Simulation summary

formula; symmetry; theory; remark; result
lanthanum yttrium rhodium germanide (La₂YRh₄Ge₃); P4̄m2, tetragonal; r2SCAN; metallic, and in good metals electrons carry most of the heat; "ratio of bulk modulus to shear modulus 3.38; speed of sound (longitudinal) 4.51 km s⁻¹; transverse sound velocity 2.08 km s⁻¹; average speed of sound 2.34 km s⁻¹; Debye temperature 258 K; minimum lattice contribution to the thermal conductivity 0.66 W/m-K"
LaSiBO₅; P3₁21, trigonal; r2SCAN + spin-orbit coupling; -; "valence-band spin splitting Δ_v 0.00 meV; conduction-band spin splitting Δ_c 14 meV"
RbY₅Po₈; C2/m, monoclinic; r2SCAN+rVV10; -; "hull distance 18 meV per atom; atomisation energy per atom 4.35 eV atom⁻¹; theoretical density 6.77 g/cc; spin-orbit-corrected formation energy per atom -1.228 eV atom⁻¹"
LaMgPd4Al2; R-3m; r2SCAN; -; "La 5d PDOS at E_F (states/eV/La atom) 0.88; La 4f PDOS at E_F (states/eV/La atom) 0.079; Pd 4d PDOS at E_F (states/eV/Pd atom) 0.17; Al 3p PDOS at E_F (states/eV/Al atom) 0.51"
Zr₂Ni₃ intermetallic; Fdd2, orthorhombic; r2SCAN; -; "interband part of Im ε(ω) at a photon energy of 0.5 eV 89; interband part of Im ε(ω) at a photon energy of 0.75 eV 56; interband part of Im ε(ω) at a photon energy of 1 eV 39; interband part of Im ε(ω) at a photon energy of 1.25 eV 37; interband part of Im ε(ω) at a photon energy of 1.5 eV 32; interband part of Im ε(ω) at a photon energy of 2 eV 30"
vanadium oxide (V₄O₉); Cmmm, orthorhombic; r2SCAN+U; -; minimum vanadium–oxygen bond distance d_min 1.67 Å
Cs₂UO₂Br₄; P2₁/c, monoclinic; r2SCAN+rVV10; -; "average net Bader charge per Cs atom 0.87 e; average net Bader charge per U atom 2.76 e; average net Bader charge per O atom -0.94 e; average net Bader charge per Br atom -0.65 e"
calcium cadmium oxide (CaCd₂O₃); P3̄m1, trigonal; r2SCAN; -; "m* of holes parallel to the (001) plane 0.90 m0; hole effective mass along c 1.9 m0"
Li2Mg3Pt2Ga; P-4m2; r2SCAN; -; N(E_F) with SOC 0.32 per eV per atom
Ti13Sn3; Amm2; r2SCAN; -; net magnetic moment μ 0.00 Bohr magnetons per atom
Cu₄AuZn intermetallic; P2₁/m, monoclinic; r2SCAN; -; "unscreened free-electron (Drude) plasma energy 7.76 eV; lowest principal unscreened plasma frequency 6.94 eV; −ε′/ε″ (633 nm) 1.8; solar absorptance α_s (opaque) 21 %; visible light transmittance of a 10 nm film 35 %; spectral width of the indefinite-permittivity range 0.00 eV"
MgMnSiO5; P-1; r2SCAN+U; -; electron effective mass m* 9.20 m0
LaAu₈Ga₄ intermetallic; I4/mmm, tetragonal; r2SCAN; -; "d_NN(Ga–Ga) 2.71 Å; minimum gold–gallium bond distance d_min 2.72 Å; minimum lanthanum–gold bond distance d_min 3.17 Å"
calcium platinum silicide (CaPtSi); P2₁3, cubic; r2SCAN; -; "average net Bader charge per Ca atom 1.44 e; average net Bader charge per Pt atom -2.38 e; average net Bader charge per Si atom 0.93 e"
WMnPd6; P4/mmm; r2SCAN; -; "real part of the dielectric function at 633 nm 0.85; imaginary part of the dielectric constant at a wavelength of 633 nm 40"
Nb2Te3; P21/m; r2SCAN; -; compression modulus 43 GPa
Y3PdZn8; R3m; r2SCAN; -; "spectral reflectance R(λ) at 450 nm 48 %; spectral reflectance R(λ) at 550 nm 57 %; spectral reflectance R(λ) at 633 nm 60 %; spectral reflectance R(λ) at 650 nm 60 %"
La₆RuIr intermetallic; R3̄, rhombohedral; r2SCAN; -; E_f -0.35 eV atom⁻¹
ScIr4Sn6; I-42m; r2SCAN; -; "electric field gradient V_zz at Sc 3.21 ×10²¹ V/m²; asymmetry parameter of the electric field gradient at Sc 0.00; absolute value of the nuclear quadrupole coupling constant of scandium 17.1 MHz; highest-frequency Sc NQR line 3.65 MHz"
ScMg₁₅ intermetallic; P6̄m2, hexagonal; r2SCAN; -; "colour parameter L* 93; CIELAB a* 0.00; CIELAB b* -1; chroma (C*_ab) 1"
Ra₂LaSbO₆; Fm3̄m, cubic; r2SCAN; -; "minimum antimony–oxygen bond distance d_min 2.00 Å; minimum lanthanum–oxygen bond distance d_min 2.37 Å; minimum radium–oxygen bond distance d_min 3.10 Å"
La2Mg4RhCu; Amm2; r2SCAN; -; "minimum lanthanum–rhodium bond distance d_min 2.64 Å; minimum magnesium–copper bond distance d_min 2.77 Å; minimum magnesium–rhodium bond distance d_min 2.77 Å; minimum lanthanum–copper bond distance d_min 2.93 Å"
ordered IrGa₀.₇₅Al₀.₂₅; P4/mmm, tetragonal; r2SCAN; -; mean imaginary part of the interband dielectric function from 800 to 2500 nm 27
lanthanum titanium oxide (La₅Ti₂O₁₂); C2/m, monoclinic; r2SCAN; -; "plasma frequency 0.68 eV; r.m.s. Fermi speed 0.84 ×10⁵ m/s; product of resistivity and mean free path 101 ×10⁻¹⁶ Ω m²; minimum plasma frequency 0.48 eV; maximum plasma frequency 0.78 eV; ρ × λ (best axis) 82.1 ×10⁻¹⁶ Ω m²"